According to DFT-r2SCAN, CaMgSnO4 [Imma] has a C$_{11}$ of 185 GPa, a C$_{12}$ of 69.3 GPa, a C$_{13}$ of 117 GPa, a C$_{22}$ of 241 GPa, a C$_{23}$ of 113 GPa and a C$_{33}$ of 151 GPa.